Computed values

crystal, method, static dielectric constant κ
tI16-B2CO, r2SCAN meta-GGA, 13.2